At the PBEsol level, HfSc5Ru8In2 in P2/m shows a Debye temperature from elastic wave velocities of 370.6 K.
At the PBEsol level, B2PAs in I-42d shows a Debye temperature from elastic wave velocities of 824.2 K.
According to GAM, CdSnTe2 in P4/mmm has a Debye temperature from elastic wave velocities of 174.4 K.
According to PBEsol, Sr3Al2Cd4 in C2/m has a Debye temperature from elastic wave velocities of 228.8 K.
According to EAM (force field), Fe3Ni in P4/mmm has a Debye temperature from elastic wave velocities of 414.6 K.
At the r2SCAN level, C3Si3N8 in P-6 shows a Debye temperature from elastic wave velocities of 1188 K.
At the PBEsol level, LiMgAg2Au3 in C2 shows a Debye temperature from elastic wave velocities of 205.0 K.
According to HSE06, Cs4Au2PSb in Amm2 has a Debye temperature from elastic wave velocities of 85.43 K.
At the PBEsol level, NbMoPtAl5 in Pmm2 shows a Debye temperature from elastic wave velocities of 475.3 K.
At the r2SCAN level, Pb2HgSSe2 in Cmc21 shows a Debye temperature from elastic wave velocities of 142.7 K.
At the PBEsol level, LaIrGe2 in Cmcm shows a Debye temperature from elastic wave velocities of 262.0 K.
According to r2SCAN, CaRhIn in Pnma has a Debye temperature from elastic wave velocities of 234.8 K.
At the r2SCAN level, TiPdGe in Pnma shows a Debye temperature from elastic wave velocities of 408.1 K.
According to PBEsol, CaBeSbH in P3m1 has a Debye temperature from elastic wave velocities of 408.7 K.
At the r2SCAN level, ScHfFeGe2 in C2/m shows a Debye temperature from elastic wave velocities of 401.8 K.
According to PBEsol, Ca2AsH in P4/nmm has a Debye temperature from elastic wave velocities of 413.7 K.